Computed values

* Zr2N2Se [P-3m1]: r2SCAN meta-GGA basal-plane hole effective mass 0.69 m_0, hole eff. mass (c direction) 0.37 m_0
* Pa2IBr8 [C2/m]: r2SCAN+rVV10 mh at 2° to [001] 10 m_0
* paraelectric LiTaO3: r2SCAN meta-GGA basal-plane hole effective mass 2.9 m_0, hole eff. mass (c direction) 2.1 m_0
* Ac2CoFeO6 [No. 123]: r2SCAN+U basal-plane hole effective mass 0.80 m_0, hole eff. mass (c direction) 1.3 m_0